First-principles data

- clean Ru(0001), full inhibitor layer of isopropanol (bound by iPrOH → C3H7O* + ½ H2), 1.57 nm² cell, 3.8 molecules per nm²: rev-vdW-DF2//r²SCAN+rVV10 (remark: r2SCAN+rVV10 missed its lab check on layers' densities and losses) mean reaction energy per molecule -0.94 eV, reaction energy for re-adsorption of the most weakly bound molecule -0.72 eV
- clean Mo(110), bis(diethylamino)silane adsorbed, 1.12 nm² cell: r²SCAN+rVV10 (remark: crowded by its periodic images) adsorption energy for molecular (undissociated) adsorption, negative if favourable -3.65 eV
- gas-phase dissociation ReO3Me → ReO3 + CH3: r²SCAN-D4//ωB97X-D3(BJ) (remark: not checked against measurements) BDE(0 K) 3.40 eV
- clean Cu(111), reaction HfCp(NMe2)3 → C11H22HfN3* + H* (by C-H scission; HfCp(NMe2)3 = (cyclopentadienyl)tris(dimethylamido)hafnium) at a full inhibitor layer of acetylacetone (enol) (bound by Hacac → C5H7O2* + ½ H2; 2.7 per nm²), 1.48 nm² cell: r²SCAN+rVV10 (remark: the inhibitors move aside, over an unknown barrier) r‡(C–H) for the reacting atoms 2.15 Å, r‡(H–Cu) for the reacting atoms 1.80 Å, r‡(C–Cu) for the reacting atoms 3.05 Å
- Al,Ta-codoped polar orthorhombic Hf0.5Zr0.5O2 (Pca2₁) with 6.25% Al and 6.25% Ta on the cation sites, (001) film at -2% biaxial strain, one quasi-random Hf14Zr14Al2Ta2O64 cell, single domain, axis 1 the long one and 3 along the polarization as counted from fluorite: r2SCAN meta-GGA (remark: not checked against measurements) e33 -0.71 C/m2, e31 -1.47 C/m2, e32 -1.70 C/m2, e15 -0.22 C/m2, e24 0.71 C/m2
- CH3F adsorption complex on clean W(110), coverage 0.88 per nm², intact: r²SCAN+rVV10 substrate deformation energy E_def,sub 0.04 eV, adsorbate strain energy (distortion/interaction analysis) 0.03 eV, adsorbate-slab interaction energy, excluding deformation energies -0.55 eV, E_c^nl contribution to E_ads -0.19 eV, change in zero-point energy upon adsorption 0.03 eV, highest adsorbate harmonic frequency 3162 1/cm
- TiN(111) with a full monolayer of O at the next-layer N lattice sites and 1/3 ML H bonded to O, reaction C5H13O2Si* + H* → C3H8 + C2H6O2Si* at a full inhibitor layer of trimethoxy(propyl)silane (bound by Si(nPr)(OMe)3 + H* → SiC5H13O2* + CH4O; 1.8 per nm²), 1.62 nm² cell: transition-state theory on r²SCAN+rVV10 (remark: this method missed its lab check on layers' densities and losses; a higher saddle may lie on the way) forward Arrhenius activation energy at 250 °C 1.81 eV, log10(A/s⁻¹) for the forward reaction at 250 °C 13.3, common logarithm of the forward-reaction rate coefficient in s⁻¹ at 250 °C -4.1, log10 k_r (reverse reaction, k_r in s⁻¹) at 250 °C 11.7
- the reaction CHNH2* → CHNH* + H* on Si-terminated hexagonal MoSi2(10-11): harmonic transition-state theory on optB88-vdW//rev-vdW-DF2 (remark: the same calculation in rev-vdW-DF2 missed its lab check on barriers) log10 of the rate constant of the forward reaction in s⁻¹ at 200 °C 4.4, log10 of the rate constant of the forward reaction in s⁻¹ at 300 °C 5.9, log10 of the rate constant of the forward reaction in s⁻¹ at 400 °C 7.0, 300 °C reverse rate constant per site at unit coverages, log10(k/s⁻¹) -1.2